Calculated properties

HISS run on V_Si near the SiO₂/Si(111) interface, 0.9 Å into the Si from interface 1, at a site bonded to 1 O + 3 Si (remark: one site in one model; one charge is only metastable; includes a wider rearrangement of the stack; the carrier is trapped on other atoms nearby; its rebonding leaves an atom further out short of a bond; the same calculation in HSE06 missed its lab check) finished: ε(-1/-2) − E_VBM, Si = 2.02 eV
r²SCAN+rVV10 with HSE06 band edges run on monoclinic Bi1 Sb1 Te3 in P2/m, substitutional La on the Sb site, chemically ordered alloy, elemental reservoirs (Δμi = 0 for all species) (remark: an unsure finite-size correction; not checked against measurements) finished: defect formation energy with EF halfway between the VBM and CBM = -3.75 eV, q minimizing the formation energy E_f(q) at EF = Eg/2 above the VBM = 0.00 e
PBEsol with spin-orbit coupling run on monolayer of Al₂SSe₂ adopting the α-In₂Se₃ structure, layer sequence Se–Al–Se–Al–S from top to bottom, top-tetrahedral reversed form strained to the lattice of the bottom-tetrahedral polar form (remark: not checked against measurements) finished: Γ-point valence band edge referenced to the upper vacuum level = -4.664 eV, E_CBM at M w.r.t. the vacuum above the top surface = -3.052 eV
ωB97M-V/SMD//B3LYP-D4 run on Zr-O bond breaking by HF₂⁻(aq) in ZrO₂ modeled as a ZrF₃-OZr(OH)₃ cluster, 3 additional explicit H₂O, etchant at 1 mol L⁻¹, path starting with binding of the new group at the metal center (remark: this method missed its lab check; includes the metal's uptake of water; the metal may hold too few waters; forms with a further bridge, which can be much lower, were left out) finished: electronic energy of the second transition state relative to the separated reactants (Zr-F forms and Zr-O breaks) = -192.5 kJ/mol
optB88-vdW//rev-vdW-DF2 run on decomposition of N₂H₄* to NH₂NH* + H* over Ir(211) in the presence of coadsorbed cyclopentadienyl (Cp) at 1.6 nm⁻², A = 1.82 nm² (remark: not checked against measurements) finished: surface reaction energy ΔE, each adsorbate in its own cell = -0.68 eV
harmonic transition-state theory on RPBE//rev-vdW-DF2 run on the reaction BHF2* → BF2* + H* on Pt(111) (remark: no saddle was found on the path) finished: decadic logarithm of the forward rate coefficient in s⁻¹ at 200 °C = 12.8, decadic logarithm of the forward rate coefficient in s⁻¹ at 300 °C = 12.9, decadic logarithm of the forward rate coefficient in s⁻¹ at 400 °C = 13.0, log10 of the reverse reaction rate per site in s⁻¹ at unit coverages and 300 °C = 6.4, reactive sticking coefficient at 300 °C (log10) = -2.2
r²SCAN+rVV10 run on rock salt PbSe in Fm3̄m, substitutional Ga on the Pb site finished: shortest Ga–Se bond length, q = +1 = 2.43 angstrom, Δr(Ga) from the lattice site, q = +1 = 0.71 angstrom
DFT-r2SCAN run on cubic Te1 Zn1 in F4̄3m, (111) surface, Zn atom 0.89 Å below the topmost atom on the Te-terminated side of a relaxed 21.2 Å thick (1×1) slab, other side Zn-terminated, cleaved between planes 2.65 Å apart (remark: may depend on the slab's thickness) finished: vertical shift from the bulk lattice site (positive towards the vacuum) = 0.11 angstrom, in-plane displacement from the bulk position = 0.02 angstrom, Bader effective charge Q = 0.56 e, nearest Zn–Te separation = 2.65 angstrom